Calculated properties

1. T2-MgAl2C2 (P-3m1): r²SCAN+rVV10 highest principal lattice thermal conductivity (LTC) at 300 K from an r2SCAN phonon BTE calculation 22.70 W m⁻¹ K⁻¹
2. LiGe2N3(110) surface (Cmc2_1, no. 36): r²SCAN+rVV10 γ_surf 1.71 J/m²
3. kesterite Ag2ZnGeS4, temperature: 300: Boltzmann equation in PET-OMAD, on a structure that the potential relaxed and DFT didn't orientationally averaged κph at T = 300 K from the BTE with MLIP force constants 1.22 W m⁻¹ K⁻¹, BTE-calculated κ_latt in the direction of easiest heat flow at 300 K (ML interatomic potential) 1.29 W m⁻¹ K⁻¹, lowest principal lattice thermal conductivity (LTC) at 300 K from a phonon BTE calculation with a machine learning potential (MLP) 1.19 W m⁻¹ K⁻¹, max/min LTC anisotropy at 300 K (MLIP-BTE) 1.08, average lattice thermal conductivity without isotope scattering at 300 K from the Boltzmann transport equation with a machine-learned interatomic potential 1.23 W m⁻¹ K⁻¹, average phonon linewidth-to-frequency ratio at 300 K from the Boltzmann transport equation with a machine-learned interatomic potential 3.12 %
4. LiCuGa2Te4 (I-4): DFT-HSE06 net magnetic moment μ 0.00 Bohr magnetons per atom
5. BaZn (Pm-3m, no. 221): DFT-r2SCAN net magnetic moment μ 0.00 Bohr magnetons per atom
6. ZrNi4Pt(111) surface (F-43m, no. 216): DFT-r2SCAN γ_surf 2.25 J/m²
7. CaGa6Te10 (C2), (100) surface: r²SCAN+rVV10 γ_surf 0.69 J/m²
8. Sr3Ga2P4 (C2/c): DFT-r2SCAN average volume per atom 25.0 Å3/atom
9. Co5Ru2Si (Pbam, no. 55): DFT-r2SCAN average volume per atom 11.8 Å3/atom
10. Ag6SiO4(SO4) (I41/amd): DFT-r2SCAN calculated electronic band gap 0.09 eV
11. TaAl (Cmmm, no. 65): DFT-r2SCAN bulk elastic modulus 167 GPa
12. Th4CN3(105) surface (I4/mmm, no. 139): DFT-r2SCAN γ_surf 1.41 J/m²
13. Hf2CuGe2 (P4/mbm), (110) surface: DFT-r2SCAN γ_surf 1.45 J/m²
14. LaGaTe2 (R-3m, no. 166): DD-r²SCANH with spin-orbit coupling calculated electronic band gap 1.05 eV
15. LaGa2Al2 (I4/mmm, no. 139): DFT-r2SCAN average volume per atom 20.3 Å3/atom
16. cadmium tin phosphide chalcopyrite: DFT-HSE06 calculated smallest direct band-gap energy Eg,dir 1.15 eV, calculated band gap including spin-orbit coupling 1.14 eV; vs experimental value: band gap 1.14 eV, band gap 1.23 eV (77 K, direct, A transition, photoluminescence)
17. CdTi2O5 (Cmcm, no. 63): r²SCAN+rVV10 bulk elastic modulus 178 GPa
18. Pr2BiN (P4/nmm, no. 129): DFT-r2SCAN enthalpy of formation -1.36 eV per atom
19. Mg4TeSe3 (P-43m): an optimally tuned hybrid (PBE-based, with a spin-orbit correction) calculated optimally tuned hybrid-functional separation between the lowest direct gap and the fundamental gap 0.00 eV
20. MgGa2SiN4 (Pmn2_1, no. 31), bands: hse06, direction: fastest, kelvin: 300, field: 300, length: 50: ensemble Monte Carlo (on r²SCAN's valleys corrected by HSE06) mean electron velocity over the first 50 nm of travel (E = 300 kV/cm) 2.64 10⁷ cm/s, MC-simulated electron mobility μn along the applied field 880 cm²/(V s)
21. Hf3ZnO (Cmcm, no. 63): the bands' velocities (r²SCAN, with PBEsol's spin-orbit correction) ħω_p (r2SCAN, incl. any SOC correction) 3.73 eV
22. W2Fe3P (P6_3/mmc, no. 194): DFT-r2SCAN average volume per atom 12.4 Å3/atom
23. CaZr2Ir2(103) surface (I4/mmm, no. 139): DFT-r2SCAN work function φ 3.12 eV
24. Ba2Cd6Sn3 (P-62m): DFT-r2SCAN G 25 GPa, elastic modulus (E) 63 GPa